{"compound": "Hf(NEt2)4 adsorbed on Si(100)-(2×1), with one H on each dimer atom", "system": "molecular adsorbate, areal density 0.42 nm⁻²", "method": "HSE06-D3//r2SCAN+rVV10", "remark": "not checked against measurements", "electronic adsorption energy ΔE_ads, exothermic negative [eV]": -0.98}
{"compound": "atomic Cl adsorbed on Al-terminated θ-CuAl2(001) precovered with 3.4 CH3CH(CH2)CH3 per nm²", "system": "1.46 nm² cell", "method": "RPBE//rev-vdW-DF2", "remark": "the same calculation in rev-vdW-DF2 missed its lab check on clean surfaces; the surface itself rearranges", "adsorbate binding energy (negative = attractive) [eV]": -3.17, "coverage-induced change in adsorption energy from the clean surface (positive if weaker) [eV]": 0.41}
{"compound": "atomic F adsorbed on α-quartz SiO2(0001) with 9.7 geminal silanols per nm²", "system": "adsorbate density 0.70 nm^-2", "method": "HSE06-D3//r2SCAN+rVV10", "remark": "the same calculation in r2SCAN+rVV10 missed its lab check; a bond of the surface opens", "electronic adsorption energy ΔE_ads, exothermic negative [eV]": -0.71, "Ead referenced to 0.5 F2 [eV]": 0.07}
{"compound": "atomic Cl adsorbed on GaN(10-10), with one F on each top Ga and one H on each top N", "system": "adsorbate density 1.01 nm^-2", "method": "ωB97M-V//r2SCAN+rVV10", "remark": "not checked against measurements", "electronic adsorption energy ΔE_ads, exothermic negative [eV]": -0.26, "Ead referenced to 0.5 Cl2 [eV]": 0.99}
{"compound": "SiMe3(NEt2) adsorbed on Co(0001), with a full layer of H in fcc hollows", "system": "molecular adsorbate, areal density 1.19 nm⁻²", "method": "r2SCAN+rVV10", "remark": "not checked against measurements", "electronic adsorption energy ΔE_ads, exothermic negative [eV]": -0.68}
{"compound": "SiH3 on bare alpha-Al2O3(0001)", "system": "molecular adsorbate, areal density 0.73 nm⁻²", "method": "r2SCAN+rVV10", "remark": "not checked against measurements; at best metastable, as a reacted form is lower in r2SCAN+rVV10", "electronic adsorption energy ΔE_ads, exothermic negative [eV]": -1.02}
{"compound": "HCN adsorbed on Al/Ni-terminated NiAl(110)", "method": "rev-vdW-DF2", "remark": "this method missed its lab check", "adsorbate binding energy (negative = attractive) [eV]": -1.23, "formation energy taking CH4(g), NH3(g) and H2(g) as reference states [eV]": 1.98}
{"compound": "SiH4 adsorbed on bare Si0.5Ge0.5(100), with buckled dimers (p(2×2))", "system": "coverage 0.82 per nm², intact", "method": "r2SCAN+rVV10", "remark": "this method missed its lab check; one random arrangement of the alloy", "electronic adsorption energy ΔE_ads, exothermic negative [eV]": -0.44}